Simulation summary

We ran HSE06 on CsRbCu4As2 in Pmm2 and found that its density of states within about 0.2 eV of the Fermi energy is 0.056 states/eV per atom.
We ran PBEsol on CrHf2Ir in P4/mmm, tetragonal and found that its density of states within about 0.2 eV of the Fermi energy is 0.775 states/eV per atom, its mean Fermi velocity ⟨vF⟩ is 3.180 10⁵ m/s, its spin polarisation near the Fermi level is -38.01 %, its G_Hill is 67.26 GPa, its E_VRH is 179.8 GPa and its c11 is 229.7 GPa.
When La4PTe2S in P2/m is calculated with r2SCAN, the density of states within about 0.2 eV of the Fermi energy is 0.435 states/eV per atom, the G_Hill is 37.01 GPa, the E_VRH is 93.64 GPa, the Poisson's ratio (Voigt–Reuss–Hill average) is 0.265, the isotropic aggregate VP is 4.398 km s⁻¹ and the vt (polycrystal) is 2.487 km s⁻¹.
When Co7Ir in Fm-3m, cubic is calculated with MS-B86bl, the density of states within about 0.2 eV of the Fermi energy is 0.698 states/eV per atom, the spin polarisation near the Fermi level is -45.59 % and the maximum spin magnetic moment on a single atom is 1.930 μB.
We ran r2SCAN on BaPt4Ag in F-43m and found that its density of states within about 0.2 eV of the Fermi energy is 0.501 states/eV per atom.
When RbCo3O6 in C2/m is calculated with MS-B86bl, the density of states within about 0.2 eV of the Fermi energy is 0.389 states/eV per atom, the spin polarisation near the Fermi level is -98.02 % and the maximum spin magnetic moment on a single atom is 0.580 μB.
We ran vdW-DF2 on GeInTi2 in P4/mmm, tetragonal and found that its density of states within about 0.2 eV of the Fermi energy is 0.621 states/eV per atom, its mean Fermi velocity ⟨vF⟩ is 3.368 10⁵ m/s, its c11 is 147.7 GPa, its c12 is 52.48 GPa, its c13 is 57.32 GPa and its c33 is 147.6 GPa.
We ran mBEEF on Al4V in Im-3m, cubic (remark: doubtful) and found that its density of states within about 0.2 eV of the Fermi energy is 0.583 states/eV per atom.
When AlSnV6 in Pm-3, cubic is calculated with LDA (VWN), the density of states within about 0.2 eV of the Fermi energy is 1.739 states/eV per atom and the maximum spin magnetic moment on a single atom is 0.000 μB.
We ran PBEsol on GePbSn2 in I-42d, tetragonal (+1.5% uniaxial strain along [001]) and found that its density of states within about 0.2 eV of the Fermi energy is 0.112 states/eV per atom, its strain energy per atom is 0.831 meV atom⁻¹ and its uniaxial stress (tension positive) is 0.580 GPa.
We ran PBEsol on PbSiTm3 in Pm-3m, cubic and found that its density of states within about 0.2 eV of the Fermi energy is 5.338 states/eV per atom, its spin polarisation near the Fermi level is -92.27 % and its maximum spin magnetic moment on a single atom is 1.387 μB.
When TiSe2 (titanium diselenide) in R-3m, rhombohedral is calculated with HSE06+D3(BJ), the density of states within about 0.2 eV of the Fermi energy is 0.094 states/eV per atom.
When NiPd2Si2 in P3m1, trigonal is calculated with GAM (remark: doubtful: it relaxed to a cell whose proportions differ from the given one's by over 8%), the density of states within about 0.2 eV of the Fermi energy is 0.823 states/eV per atom.
When CoIn4Mn3 in P4/mmm, tetragonal (on the lattice of Mn3CoSn4) is calculated with PBEsol (remark: doubtful), the density of states within about 0.2 eV of the Fermi energy is 0.721 states/eV per atom, the spin polarisation near the Fermi level is -35.45 %, the maximum spin magnetic moment on a single atom is 3.199 μB, the MAE per atom (> 0 for easy axis) is 0.130 meV atom⁻¹, the K_MCA (> 0 for an easy axis) is 1.243 MJ/m³ and the orbital magnetic moment μL of the most magnetic species is 0.024 μB.
When Fe2O6PbZr in R32, rhombohedral (on the lattice of PbAl2ZrO6) is calculated with PBEsol, the density of states within about 0.2 eV of the Fermi energy is 0.453 states/eV per atom, the spin polarisation near the Fermi level is -74.62 % and the maximum spin magnetic moment on a single atom is 2.325 μB.
When BiCoTi6 in Pm-3, cubic (at 6 GPa) is calculated with r2SCAN (remark: doubtful: the average over energy may be far from the value at the Fermi level itself, and can even change the other way), the density of states within about 0.2 eV of the Fermi energy is 0.982 states/eV per atom.
When Bi2ScSe4 in R-3m, rhombohedral is calculated with r2SCAN+rVV10, the density of states within about 0.2 eV of the Fermi energy is 0.411 states/eV per atom, the c11 is 81.11 GPa, the c12 is 29.78 GPa, the c13 is 27.57 GPa, the c33 is 77.56 GPa and the c44 is 1.60 GPa.
We ran rev-vdW-DF2 on Ti5Ir3Ga2 in P3m1 (on the lattice of Ti5Cu3Ga2) and found that its density of states within about 0.2 eV of the Fermi energy is 1.070 states/eV per atom.
When ordered MoGe0.75Sn0.25 in Amm2, orthorhombic (at 1 GPa) is calculated with LAK, the density of states within about 0.2 eV of the Fermi energy is 0.699 states/eV per atom.
When FeNi in Pmma, orthorhombic is calculated with WC, the density of states within about 0.2 eV of the Fermi energy is 0.832 states/eV per atom, the mean Fermi velocity ⟨vF⟩ is 3.013 10⁵ m/s, the spin polarisation near the Fermi level is -61.67 % and the maximum spin magnetic moment on a single atom is 2.610 μB. Experimentally, Fe0.5Ni0.5 (alloy, Fm-3m) has an ordered moment of 2.54 μB (single crystal, for Fe, 300 K, disordered, neutron scattering).
When In4AlN4Sb in R3m is calculated with r2SCAN+rVV10, the density of states within about 0.2 eV of the Fermi energy is 0.131 states/eV per atom.
When AgSr5 in P4/mmm, tetragonal (+2% biaxial strain in the (100) plane) is calculated with r2SCAN, the density of states within about 0.2 eV of the Fermi energy is 1.127 states/eV per atom and the ⟨σ∥⟩ (tension positive) is 0.670 GPa.
When AsTeU in P4/nmm, tetragonal (+4.5% biaxial strain in the (001) plane, other dimensions held) is calculated with HISS, the density of states within about 0.2 eV of the Fermi energy is 0.236 states/eV per atom, the spin polarisation near the Fermi level is 25.25 %, the maximum spin magnetic moment on a single atom is 2.012 μB, the strain energy per atom is 56.06 meV atom⁻¹ and the ⟨σ∥⟩ (tension positive) is 7.134 GPa. Experiment gives unstrained AsTeU (UGeTe type, I4/mmm) an ordered moment of 1.6 μB (for U).
When BiLu2Sb in R-3m, rhombohedral is calculated with PBEsol+SOC, the density of states within about 0.2 eV of the Fermi energy is 0.169 states/eV per atom.